Calculated properties

Crystal, Symmetry, System, Functional, Remark, Result
InGaZnO4, P2/m, "Li on Zn's site next to N on O's site, Ga and Zn ordered in rows, charge -1, spin 1/2, on the O site with 2 Ga and 2 Zn at a mean 2.03 Å, about Cs symmetry, nucleus: In with 6 O at 2.15 to 2.22 Å, 3.14 Å from the atom with the most spin", r²SCAN on HSE06 geometries, the isotropic part lacks core polarization, ¹¹⁵In isotropic hyperfine constant -34.9 MHz; ¹¹⁵In dipolar hyperfine coupling T (A∥ = A_iso + 2T) -0.44 MHz
short-circuited CoSi2(001)/ZrO2(001)/CoSi2(001) capacitor with a ferroelectric Pca2_1 film and Co-terminated electrodes, -, "8 cation planes thick, fluorite-type CoSi2 strained to fit the film, abrupt single-domain model, polarization counted from cubic fluorite, planes counted from the interface that the polarization points away from", r²SCAN+rVV10, not checked against measurements, average cation charge from Bader analysis in cation layer 7 2.68 e; average cation charge from Bader analysis in cation layer 8 2.41 e
"2,2,6,6-tetramethyl-3,5-heptanedione (enol) adsorbed on Si(100)-(2×1), with one H on each dimer atom", -, "coverage 0.42 per nm², intact", HSE06-D3//r²SCAN+rVV10, "not checked against measurements; at best metastable, as a reacted form is lower in r2SCAN+rVV10", adsorbate binding energy Eb (more negative = stronger binding) -0.61 eV
Ga-Zn-O in the amorphous phase (Ga:Zn at. ratio 2:1), -, "Ga atom (bonded to 4 O at 1.79 to 1.88 Å), defect-free, quenched sample 2", r²SCAN with semicore states, such values missed their lab check; a learned potential made the glass, ⁷¹Ga quadrupole coupling C_Q (eQV_zz/h) 20.8 MHz
V_O in a stack of (001) m-HfO2 between (001) Ti3AlC electrodes, -, "4.9 Å from the electrode's outer plane at interface 2, in the monoclinic HfO2, at a site bonded to 3 Hf, 7.5×10¹³ per cm²", DFT-HSE06, one site in one model; includes a false magnetism of the electrode; not checked against measurements, "defect formation energy at the electrode Fermi level, referenced to O2 molecules 6.49 eV; ΔE_scav for O from this site to an interstitial position in the bulk-like part of the electrode (< 0 favourable) 2.50 eV; energy change on transferring O from this site to a pre-existing C vacancy in the gate metal (negative if favorable) 1.23 eV; energy cost of taking O from this site to the nearer interface (negative = energy gain) 1.18 eV"
"P42/nmc-phase HfO2 whose cation sites are 6.25% In and whose O sites are 1.56% vacant, the vacancies compensating the dopant", -, "clamped to the polar phase's (001) plane at 0% biaxial strain, in its own lowest orientation, one quasi-random Hf30In2O63 cell", DFT (LDA), "not checked against measurements; the tetragonal cell is distorted, and is tetragonal only on average", orientationally averaged ε∞ 5.12
WN, Pm-3m, interstitial Zn, DFT-r2SCAN, not checked against measurements, "dissolution energy of Zn, referenced to bulk Zn 1.55 eV"
fcc Ir, Fm-3m, "Pt on Ir's site next to a vacancy of Ir, in the lowest form on its migration path", RPBE, the same calculation in PBEsol missed its lab check, relaxation volume -4.3 Å³